Relaxed structures from a DFT study of Zn on Si's site at the 90° Shockley partial in Si (Fd-3m)

They can include metastable forms and reference structures, such as a clean host or a free molecule. Learned potentials proposed many of the starting structures, and made any amorphous part.

The defect in the dipole's cell (Si575Zn, charge -2), relaxed in r2SCAN:
576
Lattice="18.8602 -18.9094 0.0129 21.0645 18.9094 -0.0214 0 0 15.3992" pbc="T T T"
Si 19.637 -16.153 0.018
Si 21.824 -15.352 0.019
Si 15.067 -13.008 0.015
Si 21.735 -12.995 0.014
Si 17.287 -12.208 0.017
Si 23.918 -12.167 0.012
Si 10.548 -9.876 0.018
Si 17.261 -9.841 0.013
Si 23.893 -9.828 0.008
Si 19.486 -9.054 0.011
Si 19.522 -6.693 0.011
Si 8.258 -5.886 0.011
Si 15.069 -5.898 0.006
Si 21.749 -5.901 0.008
Si 28.322 -5.944 0.019
Si 28.406 -3.614 0.024
Si 34.783 -3.604 -0.005
Si 15.169 -3.532 0.004
Si 21.861 -3.541 0.008
Si 3.676 -2.758 0.02
Si 17.443 -2.757 0.005
Si 24.098 -2.753 0
Si 17.741 -0.407 0.013
Si 1.081 0.394 0.03
Si 19.98 0.396 -0.004
Si 20.263 2.747 0.006
Si 34.004 2.682 0.018
Si 7.34 2.791 0.001
Si 13.744 2.895 0.016
Si 29.348 3.415 0.027
Si 22.515 3.539 0.007
Si 36.208 3.534 0.003
Si 15.954 3.606 0.007
Si 29.363 5.812 0.021
Si 16.015 5.942 0.009
Si 22.619 5.899 0.004
Si 31.609 6.631 0.002
Si 18.225 6.713 0.003
Si 24.865 6.673 0.007
Si 24.892 9.041 0.004
Si 11.643 9.069 -0.011
Si 18.244 9.06 0.005
Si 13.847 9.839 0.023
Si 27.128 9.826 0.015
Si 20.453 9.851 -0.001
Si 20.415 12.208 -0.003
Si 27.1 12.202 0.002
Si 16.007 12.967 -0.01
Si 22.626 12.995 -0.005
Si 22.531 15.355 -0.007
Si 18.089 16.144 -0.012
Si 30.572 -2.808 0.105
Si 3.347 -0.398 0.081
Si 7.63 0.427 0.071
Si 13.815 12.173 0.055
Si 13.348 0.613 0.263
Zn 31.111 -0.559 0.642
Si 11.135 0.617 1.255
Si 33.299 -0.555 1.738
Si 11.719 -3.427 1.806
Si 10.579 2.868 1.759
Si 16.318 -16.151 1.94
Si 18.518 -15.349 1.943
Si 18.421 -12.991 1.938
Si 25.025 -12.959 1.922
Si 13.89 -12.264 1.938
Si 20.628 -12.199 1.937
Si 13.891 -9.871 1.93
Si 20.598 -9.843 1.933
Si 27.189 -9.817 1.905
Si 16.13 -9.066 1.939
Si 29.406 -9.086 1.925
Si 9.43 -9.047 1.943
Si 22.805 -9.041 1.934
Si 29.405 -6.766 1.927
Si 16.167 -6.689 1.941
Si 22.838 -6.69 1.932
Si 9.434 -6.641 1.931
Si 18.414 -5.909 1.937
Si 25.052 -5.905 1.923
Si 11.686 -5.826 1.869
Si 25.158 -3.551 1.926
Si 4.831 -3.535 1.949
Si 18.522 -3.544 1.94
Si 20.773 -2.752 1.929
Si 27.375 -2.777 1.94
Si 33.737 -2.844 1.941
Si 14.057 -2.702 1.908
Si 21.053 -0.4 1.913
Si 27.651 -0.416 1.899
Si 23.327 0.384 1.865
Si 37.703 0.397 1.913
Si 23.629 2.734 1.919
Si 4.075 2.76 1.933
Si 16.968 2.755 1.936
Si 32.717 3.361 1.933
Si 19.195 3.546 1.933
Si 25.926 3.478 1.913
Si 6.226 3.608 1.905
Si 12.712 3.732 1.921
Si 32.717 5.778 1.924
Si 19.297 5.902 1.928
Si 25.993 5.858 1.92
Si 12.735 6.039 1.929
Si 14.949 6.743 1.933
Si 21.522 6.696 1.927
Si 8.342 6.77 1.862
Si 28.265 9.023 1.937
Si 14.95 9.071 1.942
Si 21.553 9.057 1.926
Si 23.779 9.845 1.925
Si 17.149 9.856 1.927
Si 17.106 12.2 1.924
Si 23.751 12.21 1.923
Si 19.301 12.994 1.921
Si 25.976 13.008 1.926
Si 19.2 15.346 1.912
Si 21.389 16.144 1.915
Si 21.076 18.504 1.924
Si 31.59 -5.971 2.017
Si 31.558 -3.643 2.035
Si 7.056 -2.707 1.956
Si 14.53 -0.374 2.009
Si 4.479 0.413 2.001
Si 16.747 0.401 1.96
Si 30.364 2.634 2.036
Si 28.255 6.623 1.96
Si 6.792 -0.34 2.107
Si 29.835 0.341 2.364
Si 11.234 -0.343 3.462
Si 34.304 0.332 3.684
Si 9.469 3.684 3.695
Si 26.091 -9.064 3.837
Si 12.774 -9.036 3.847
Si 26.098 -6.736 3.847
Si 12.792 -6.635 3.825
Si 28.311 -6.028 3.848
Si 24.079 -2.76 3.845
Si 10.658 -2.65 3.753
Si 24.291 -0.405 3.835
Si 36.591 -0.409 3.81
Si 1.101 0.402 3.846
Si 26.509 0.357 3.771
Si 33.992 2.693 3.828
Si 13.686 2.783 3.826
Si 22.527 3.536 3.842
Si 36.208 3.529 3.837
Si 22.63 5.901 3.846
Si 9.451 6.009 3.763
Si 24.878 6.679 3.841
Si 18.233 9.042 3.848
Si 24.909 9.056 3.844
Si 20.407 12.197 3.846
Si 27.143 12.251 3.846
Si 22.615 12.986 3.846
Si 22.514 15.343 3.84
Si 18.1 16.147 3.841
Si 19.645 -16.147 3.868
Si 21.83 -15.343 3.87
Si 15.065 -13.015 3.858
Si 21.734 -12.992 3.862
Si 17.287 -12.215 3.861
Si 23.926 -12.193 3.857
Si 10.546 -9.878 3.864
Si 17.262 -9.851 3.859
Si 23.892 -9.849 3.854
Si 19.486 -9.061 3.858
Si 19.522 -6.701 3.857
Si 15.053 -5.872 3.863
Si 21.745 -5.905 3.855
Si 8.321 -5.806 3.864
Si 28.336 -3.719 3.855
Si 34.806 -3.611 3.869
Si 15.128 -3.495 3.869
Si 21.853 -3.55 3.851
Si 8.309 -3.391 3.854
Si 3.651 -2.766 3.864
Si 17.422 -2.744 3.865
Si 3.333 -0.405 3.869
Si 17.724 -0.394 3.92
Si 13.431 0.425 3.9
Si 19.995 0.395 3.87
Si 20.274 2.747 3.854
Si 26.995 2.687 3.875
Si 7.296 2.892 3.856
Si 15.902 3.555 3.856
Si 29.351 5.825 3.925
Si 15.992 5.907 3.857
Si 31.606 6.628 3.853
Si 18.207 6.691 3.851
Si 11.643 6.776 3.851
Si 11.639 9.096 3.855
Si 13.856 9.823 3.875
Si 20.443 9.84 3.85
Si 27.149 9.858 3.853
Si 13.834 12.146 3.896
Si 16.015 12.96 3.864
Si 30.466 -2.841 3.996
Si 29.325 3.43 3.969
Si 7.705 0.602 4.123
Si 29.885 -0.596 4.54
Si 9.909 0.607 5.123
Si 27.681 -0.609 5.537
Si 10.447 2.851 5.627
Si 11.709 -3.436 5.739
Si 33.425 -0.423 5.707
Si 37.721 0.396 5.72
Si 8.357 6.751 5.713
Si 16.302 -16.157 5.788
Si 18.508 -15.358 5.794
Si 18.413 -12.999 5.79
Si 25.024 -12.943 5.795
Si 13.938 -12.211 5.783
Si 20.621 -12.208 5.789
Si 20.588 -9.853 5.786
Si 13.913 -9.835 5.771
Si 27.196 -9.825 5.757
Si 9.427 -9.051 5.79
Si 16.148 -9.05 5.782
Si 22.795 -9.059 5.779
Si 29.401 -9.058 5.791
Si 16.18 -6.683 5.778
Si 22.818 -6.713 5.781
Si 29.398 -6.736 5.796
Si 9.432 -6.649 5.786
Si 31.603 -5.99 5.832
Si 18.424 -5.906 5.781
Si 25.028 -5.942 5.773
Si 11.679 -5.834 5.763
Si 4.815 -3.551 5.779
Si 25.091 -3.607 5.777
Si 18.533 -3.548 5.779
Si 27.298 -2.894 5.764
Si 20.782 -2.752 5.778
Si 33.704 -2.79 5.778
Si 7.025 -2.71 5.771
Si 14.017 -2.697 5.818
Si 21.055 -0.401 5.793
Si 4.32 0.407 5.821
Si 16.589 0.406 5.844
Si 23.288 0.402 5.774
Si 16.955 2.748 5.782
Si 4.08 2.772 5.782
Si 23.599 2.751 5.78
Si 19.19 3.539 5.775
Si 25.875 3.521 5.771
Si 32.861 3.5 5.783
Si 6.236 3.631 5.8
Si 12.659 3.585 5.753
Si 12.704 5.93 5.761
Si 19.295 5.899 5.775
Si 25.971 5.889 5.778
Si 32.782 5.874 5.775
Si 14.916 6.696 5.783
Si 21.523 6.687 5.772
Si 28.223 6.673 5.811
Si 14.935 9.036 5.795
Si 21.553 9.048 5.772
Si 28.252 9.055 5.791
Si 17.143 9.817 5.777
Si 23.779 9.833 5.771
Si 17.116 12.158 5.771
Si 23.747 12.198 5.767
Si 19.302 12.988 5.772
Si 25.968 12.994 5.769
Si 19.211 15.345 5.764
Si 21.401 16.145 5.769
Si 21.117 18.511 5.754
Si 31.571 -3.664 5.871
Si 6.528 -0.375 5.882
Si 14.266 -0.335 5.946
Si 30.634 2.676 5.878
Si 31.232 0.367 6.173
Si 9.815 -0.374 7.309
Si 26.75 0.329 7.535
Si 10.408 -2.682 7.596
Si 24.436 -0.406 7.643
Si 34.512 0.362 7.608
Si 9.465 3.677 7.586
Si 9.443 6 7.64
Si 19.644 -16.15 7.719
Si 21.831 -15.348 7.719
Si 15.069 -13.001 7.715
Si 21.74 -12.99 7.713
Si 17.29 -12.205 7.717
Si 23.924 -12.16 7.711
Si 10.547 -9.87 7.717
Si 17.261 -9.84 7.713
Si 23.901 -9.818 7.707
Si 12.783 -9.056 7.698
Si 19.486 -9.053 7.711
Si 26.108 -9.035 7.684
Si 12.813 -6.67 7.675
Si 19.519 -6.692 7.711
Si 26.13 -6.695 7.698
Si 8.257 -5.884 7.71
Si 15.068 -5.898 7.705
Si 21.747 -5.902 7.707
Si 28.343 -5.926 7.718
Si 28.387 -3.58 7.725
Si 34.801 -3.628 7.683
Si 8.184 -3.511 7.698
Si 15.167 -3.531 7.704
Si 21.852 -3.542 7.708
Si 3.678 -2.758 7.721
Si 17.441 -2.757 7.705
Si 24.086 -2.752 7.698
Si 17.735 -0.407 7.715
Si 36.727 -0.409 7.667
Si 1.098 0.398 7.735
Si 19.971 0.398 7.698
Si 20.258 2.748 7.706
Si 27.019 2.69 7.662
Si 34.013 2.7 7.715
Si 7.341 2.791 7.7
Si 13.745 2.893 7.715
Si 29.333 3.428 7.734
Si 22.508 3.542 7.705
Si 36.223 3.543 7.706
Si 15.955 3.602 7.705
Si 29.357 5.827 7.717
Si 16.017 5.937 7.706
Si 22.615 5.901 7.704
Si 31.607 6.637 7.699
Si 11.647 6.743 7.681
Si 18.227 6.71 7.703
Si 24.861 6.676 7.705
Si 24.89 9.044 7.702
Si 11.643 9.066 7.687
Si 18.246 9.056 7.705
Si 13.849 9.83 7.719
Si 20.455 9.849 7.698
Si 27.123 9.837 7.714
Si 13.823 12.164 7.748
Si 20.418 12.204 7.696
Si 27.098 12.209 7.701
Si 16.019 12.946 7.688
Si 22.628 12.993 7.695
Si 22.534 15.352 7.694
Si 18.101 16.134 7.688
Si 30.605 -2.851 7.844
Si 3.358 -0.397 7.784
Si 7.631 0.428 7.77
Si 13.349 0.611 7.963
Si 31.143 -0.606 8.356
Si 11.135 0.616 8.954
Si 33.342 -0.603 9.378
Si 11.719 -3.426 9.506
Si 10.579 2.867 9.459
Si 16.324 -16.15 9.643
Si 18.524 -15.347 9.644
Si 18.423 -12.99 9.639
Si 25.026 -12.958 9.622
Si 13.893 -12.261 9.639
Si 20.629 -12.198 9.636
Si 13.891 -9.867 9.63
Si 20.598 -9.842 9.633
Si 27.188 -9.817 9.605
Si 16.13 -9.065 9.639
Si 29.406 -9.092 9.623
Si 9.43 -9.043 9.643
Si 22.806 -9.041 9.633
Si 29.401 -6.772 9.63
Si 16.166 -6.689 9.641
Si 22.836 -6.691 9.631
Si 9.434 -6.639 9.63
Si 18.412 -5.909 9.637
Si 25.051 -5.907 9.623
Si 11.686 -5.825 9.569
Si 25.142 -3.554 9.624
Si 18.518 -3.544 9.64
Si 33.748 -2.896 9.632
Si 20.768 -2.752 9.63
Si 14.057 -2.702 9.609
Si 21.042 -0.399 9.616
Si 27.598 -0.425 9.572
Si 23.312 0.389 9.569
Si 37.716 0.4 9.617
Si 23.619 2.739 9.617
Si 4.079 2.76 9.634
Si 16.967 2.755 9.637
Si 32.729 3.375 9.633
Si 19.193 3.546 9.634
Si 25.914 3.487 9.613
Si 6.229 3.608 9.605
Si 12.713 3.73 9.62
Si 32.717 5.792 9.622
Si 19.296 5.902 9.63
Si 25.987 5.865 9.619
Si 12.736 6.037 9.628
Si 14.952 6.736 9.629
Si 21.521 6.697 9.629
Si 8.343 6.769 9.561
Si 28.262 9.034 9.633
Si 14.954 9.062 9.637
Si 21.553 9.057 9.628
Si 23.779 9.845 9.626
Si 17.151 9.851 9.628
Si 17.111 12.196 9.629
Si 23.752 12.21 9.625
Si 19.305 12.99 9.622
Si 25.976 13.01 9.628
Si 19.204 15.34 9.617
Si 21.392 16.142 9.616
Si 21.087 18.503 9.624
Si 31.595 -6.008 9.713
Si 4.832 -3.534 9.65
Si 27.359 -2.784 9.653
Si 7.057 -2.707 9.657
Si 14.529 -0.373 9.711
Si 4.487 0.414 9.703
Si 16.746 0.401 9.664
Si 30.374 2.642 9.72
Si 28.247 6.638 9.653
Si 31.571 -3.683 9.783
Si 6.797 -0.34 9.807
Si 29.795 0.331 10.001
Si 11.233 -0.342 11.163
Si 34.263 0.326 11.399
Si 9.469 3.683 11.394
Si 26.09 -9.066 11.537
Si 12.774 -9.035 11.547
Si 26.096 -6.738 11.548
Si 12.791 -6.635 11.525
Si 24.078 -2.759 11.548
Si 10.658 -2.65 11.454
Si 24.3 -0.402 11.526
Si 36.572 -0.414 11.484
Si 1.106 0.403 11.546
Si 26.521 0.363 11.481
Si 33.984 2.693 11.532
Si 13.685 2.783 11.527
Si 22.526 3.537 11.546
Si 36.205 3.525 11.536
Si 22.629 5.902 11.548
Si 9.451 6.008 11.463
Si 24.877 6.68 11.544
Si 11.643 6.774 11.549
Si 24.909 9.057 11.546
Si 20.407 12.197 11.55
Si 27.143 12.251 11.547
Si 22.616 12.985 11.547
Si 22.515 15.342 11.542
Si 18.099 16.145 11.54
Si 19.648 -16.148 11.569
Si 21.832 -15.344 11.569
Si 15.062 -13.017 11.559
Si 21.734 -12.993 11.562
Si 17.285 -12.217 11.561
Si 23.926 -12.193 11.556
Si 10.546 -9.877 11.563
Si 17.262 -9.852 11.559
Si 23.891 -9.85 11.554
Si 19.486 -9.062 11.558
Si 19.522 -6.701 11.556
Si 28.31 -6.032 11.551
Si 15.053 -5.872 11.564
Si 21.745 -5.905 11.555
Si 8.321 -5.807 11.565
Si 28.337 -3.723 11.56
Si 34.801 -3.601 11.596
Si 15.128 -3.494 11.57
Si 21.852 -3.549 11.551
Si 8.309 -3.391 11.555
Si 3.652 -2.766 11.565
Si 17.422 -2.744 11.567
Si 3.337 -0.405 11.569
Si 17.724 -0.394 11.624
Si 13.429 0.426 11.601
Si 19.996 0.395 11.576
Si 20.273 2.747 11.555
Si 26.988 2.697 11.571
Si 7.296 2.892 11.556
Si 15.902 3.555 11.557
Si 29.348 5.83 11.603
Si 15.992 5.908 11.558
Si 31.607 6.629 11.557
Si 18.207 6.692 11.553
Si 18.233 9.043 11.552
Si 11.638 9.093 11.555
Si 13.859 9.81 11.568
Si 20.443 9.84 11.552
Si 27.149 9.858 11.555
Si 13.841 12.128 11.598
Si 16.014 12.964 11.563
Si 30.474 -2.864 11.72
Si 29.32 3.443 11.661
Si 7.706 0.602 11.824
Si 29.929 -0.6 12.204
Si 9.908 0.608 12.825
Si 27.72 -0.622 13.219
Si 10.446 2.852 13.328
Si 11.709 -3.437 13.439
Si 33.375 -0.407 13.422
Si 37.699 0.393 13.407
Si 8.355 6.748 13.412
Si 21.102 18.511 13.441
Si 16.296 -16.159 13.487
Si 18.503 -15.361 13.49
Si 18.411 -13.002 13.49
Si 25.022 -12.946 13.495
Si 13.937 -12.21 13.484
Si 20.619 -12.21 13.488
Si 20.587 -9.854 13.485
Si 13.915 -9.835 13.471
Si 27.193 -9.829 13.458
Si 9.429 -9.053 13.491
Si 22.794 -9.061 13.479
Si 29.398 -9.063 13.49
Si 16.149 -9.049 13.482
Si 9.433 -6.651 13.486
Si 16.182 -6.682 13.478
Si 22.818 -6.714 13.48
Si 29.395 -6.743 13.5
Si 31.603 -6.008 13.523
Si 18.426 -5.906 13.481
Si 25.028 -5.943 13.474
Si 11.68 -5.835 13.464
Si 4.815 -3.552 13.48
Si 25.098 -3.607 13.474
Si 18.536 -3.547 13.479
Si 27.308 -2.903 13.475
Si 20.786 -2.751 13.48
Si 33.67 -2.775 13.49
Si 7.025 -2.71 13.471
Si 14.017 -2.696 13.518
Si 21.072 -0.401 13.493
Si 4.319 0.406 13.522
Si 16.589 0.407 13.546
Si 23.314 0.399 13.48
Si 16.955 2.75 13.484
Si 23.605 2.75 13.48
Si 30.628 2.676 13.54
Si 4.078 2.771 13.482
Si 19.191 3.539 13.477
Si 25.881 3.52 13.481
Si 32.851 3.496 13.487
Si 6.235 3.629 13.5
Si 12.659 3.586 13.454
Si 12.703 5.932 13.461
Si 19.295 5.899 13.477
Si 25.975 5.887 13.479
Si 32.785 5.869 13.477
Si 14.915 6.7 13.484
Si 21.524 6.687 13.474
Si 28.231 6.66 13.511
Si 14.933 9.04 13.498
Si 21.553 9.049 13.474
Si 28.256 9.045 13.487
Si 17.14 9.826 13.478
Si 23.78 9.832 13.473
Si 17.11 12.169 13.479
Si 23.747 12.198 13.469
Si 19.298 12.992 13.472
Si 25.969 12.992 13.471
Si 19.206 15.349 13.47
Si 21.397 16.147 13.467
Si 31.557 -3.698 13.6
Si 6.527 -0.375 13.583
Si 14.265 -0.335 13.647
Si 31.192 0.393 13.864
Si 9.814 -0.374 15.01
Si 26.807 0.319 15.244
Si 10.407 -2.683 15.296
Si 24.477 -0.411 15.344
Si 34.486 0.346 15.339
Si 9.464 3.678 15.287
Si 9.442 6.001 15.34
Si 12.783 -9.058 15.398
Si 26.097 -9.048 15.383
Si 12.814 -6.672 15.375
Si 26.119 -6.714 15.398
Si 8.184 -3.512 15.398
Si 36.705 -0.401 15.357
Si 27.039 2.682 15.363
Si 11.646 6.746 15.381
